Crystal	Space group	Case	Method	Result
cubic AsGa	F-43m	Cr substituting for Ga at an undissociated screw dislocation, Burgers vector 1/2⟨110⟩, line along ⟨110⟩, core structure: glide set, reconstructed with a double period, one defect per 16.0 Å of line	DFT-r2SCAN	Cr nearest-neighbour distance at the dislocation core (q = -1) 2.49 Å; q_Löwdin(Cr) at the dislocation core, defect charge q = -1 0.83 e; Hirshfeld-projected atomic moment of chromium at the dislocation core for defect charge -1 3.68 μB; separation between the most favourable binding site and the centre of the dislocation core in charge state -1 2.8 Å; percentage excess in Voronoi volume, in the pristine core, at its preferred site in charge state -1 5.6 %
cubic Ta	Im-3m	Cr substituting for Ta at a ⟨100⟩ edge dislocation, dislocation with b = ⟨100⟩ lying along ⟨011⟩ in the (011) slip plane, defect–image distance 9.3 Å along the line	DFT-PBEsol	nearest-neighbor distance of Cr in the bulk 2.75 Å; Löwdin atomic charge on Cr (bulk) 0.34 e